First-principles data

Within rev-vdW-DF2, Ir4GeSi in P4/mmm (using the Ni4GeSi cell parameters) is found to have a density of states N(E) averaged over approximately E_F ± 0.2 eV of 0.608 states/eV per atom.
the Ba-In compound BaIn2 in Imma (under biaxial strain of +1.5% in the (001) plane, other dimensions fixed) was studied in r²SCAN, where its softest optical mode frequency at q = 0 (negative if unstable) equals 58.98 1/cm.
the Zr-Cu-Sn compound ZrCuSn in P63mc (under biaxial strain of +1.5% in the (0001) plane, other dimensions fixed) was studied in HSE (remark: without LO-TO splitting), where its highest Γ-point phonon frequency equals 199 1/cm.
the Ru-Cu-Al compound RuCu2Al3 in P-3m1 was studied in HSE, where its density of states N(E) averaged over approximately E_F ± 0.2 eV equals 0.252 states/eV per atom.